DFT results

Crystal	Symmetry	System	Functional	Remark	Result
rhombohedral ZnInGaO₄	R3m, #160	oxygen vacancies, ordered model, (3 Ga + 1 Zn)-coordinated O site, neutral, 1e20 defects/cm³	r2SCAN + T-matrix and Boltzmann transport	this method missed its lab check; the real, disordered material conducts heat much less well; a lower structure may have been missed; this charge state may not be the stable one	phonon thermal conductivity normal to the c-axis at 300 K 22.7 W/(m K); lattice contribution to the thermal conductivity in the c direction at 300 K 18.2 W/(m K)
a-SiO₂ (4.1 OH/nm²)	-	N atom (in a molecule with no bond to the surface; bonded to 2 C; accepting an H bond from O) of intact adsorbed pyridine, coverage 0.69 per nm²	r2SCAN ΔSCF on r2SCAN+rVV10 geometries	not checked against measurements; one small patch, and a learned potential made the glass; the surface is metastable, as it has a lower form	core-level N 1s binding-energy shift (relative to N bonded to 2 C in gaseous pyridine) 0.41 eV; initial-state part of the N 1s shift (relative to N bonded to 2 C in gaseous pyridine) 1.27 eV; final-state (screening) part of the N 1s shift (relative to N bonded to 2 C in gaseous pyridine) -0.86 eV